DFT results

compound, system, method, shortest bond from adsorbate Ru to surface Zn [Å], shortest bond from adsorbate Ru to surface Ru [Å], shortest bond from adsorbate O to surface Zn [Å], Ru-O bond length within the adsorbate [Å]
RuO adsorbed on Zn-precovered Ru(0001) with 13.8 Zn atoms per nm², surface cell area 1.02 nm², rev-vdW-DF2, 2.56, 2.59, 2.01, 1.89